1. SiO2-covered Si3N4, N atom (bonded to 3 Si at 1.68 to 1.86 Å; 2.9 Å from the defect's centre; 6.3 Å into the amorphous Si3N4 from the other interface) at an N vacancy (charge -3; 6.2 Å into the amorphous Si3N4 from the interface) in a stack: HSE06 (remark: one small model of the interface; not converged with the cell's size) ground-state N partial charge from intrinsic atomic orbitals -1.12 e
2. Si3N4 on polar-face GaN, N atom (bonded to 2 Si at 1.73 to 1.76 Å and 1 Ga at 1.99 Å; 0.0 Å from the defect's centre; 1.2 Å into the amorphous Si3N4 from the interface at the Ga face (0001) of GaN) at an N dangling bond (backed by two Si and one Ga) (charge 0; spin moment 1 μB; 1.2 Å into the amorphous Si3N4 from the interface at the Ga face (0001) of GaN) in a stack: HSE06 (remark: one small model of the interface; the carrier is trapped on other atoms nearby) ground-state N partial charge from intrinsic atomic orbitals -0.98 e
3. o-Hf0.5Zr0.5O2(100)/a-SiO2 heterostructure, added N atom (bonded to 2 O at 1.20 to 1.30 Å with an angle of 111°; 1.0 Å into the amorphous SiO2 from the interface) at an O vacancy with added N (charge +5; 1.0 Å into the amorphous SiO2 from the interface) in a stack: HSE06 (remark: one small model of the interface; the alloy is an ordered stand-in; includes a wider rearrangement of the stack; atoms move off their sites; the passivant doesn't stay bonded at the defect) ground-state N partial charge from intrinsic atomic orbitals 0.33 e